Simulation summary

crystal	symmetry	system	method	remark	result	experimental value
BaCu2As2	I4/mmm	-	HSEsol	-	theoretical energy band gap 0.00 eV	-
W2O5F	P4/mmm	-	PBE	-	bulk modulus 201 GPa	-
Mn3SbO8	P-421m	-	r²SCAN+U	-	atomic volume 10.2 Å³ per atom	-
CrRuIrGe	F-43m	-	PBE	-	total magnetic moment per atom 0.75 Bohr magnetons per atom	-
Sr2Ag2InH4	Immm, no. 71	-	r²SCAN	-	total magnetic moment per atom 0.05 Bohr magnetons per atom	-
TlNbSe3	P63mc	-	HSE06	-	theoretical energy band gap 0.00 eV	-
Cs3CuO3	P-62m, no. 189	-	PBE	-	total magnetic moment per atom 0.00 Bohr magnetons per atom	-
Mg2VNi3Sb3	I-4m2, no. 119	-	PBE	-	total magnetic moment per atom 0.00 Bohr magnetons per atom	-
HgIn2SeS3	P21/m, no. 11	-	r²SCAN+rVV10	-	ρ 5.61 g/cm³; energy above the convex hull of competing phases 44 meV per atom; cohesive energy per atom 3.16 eV atom⁻¹	-
LaMgGa	Imma, no. 74	without spin polarization	r²SCAN	-	ρ 5.37 g/cm³; cohesive energy per atom 3.28 eV atom⁻¹; electronic density of states at the Fermi level N(EF) 0.427 per eV per atom	-
Na2BaSe2	P-3m1	-	a fit to the RPA's screening (on r²SCAN's bands)	-	inverse screening radius 1.12 Å⁻¹	-
MnCoNiGe	F-43m, no. 216	-	r²SCAN	-	ρ 8.43 g/cm³; cohesive energy per atom 4.41 eV atom⁻¹; electronic density of states at the Fermi level N(EF) 0.246 per eV per atom	-
NaLaNiRuO6	C2/c	-	r²SCAN+U	the magnetic order is undecided	maximum atomic magnetic moment μ_max 1.69 Bohr magnetons; magnetization 0.40 T; magnitude of the spin polarisation P at the Fermi energy 100 %; energy change from FM to the most stable non-FM ordering 0.0 meV per magnetic atom	-
Na2PtAs2	P21/c, no. 14	-	r²SCAN	-	ρ 6.49 g/cm³; energy above the convex hull of competing phases -46 meV per atom; cohesive energy per atom 3.36 eV atom⁻¹	-
NaCl3	Cmcm	-	HSE06	-	theoretical direct band gap 4.17 eV	-
corundum-type V2O3	-	-	PBE	-	rigidity modulus 95 GPa; E 248 GPa	shear modulus 80.18 GPa (α-Al2O3 type (trigonal), single crystal, 273 K, Hill average, ultrasonic pulse)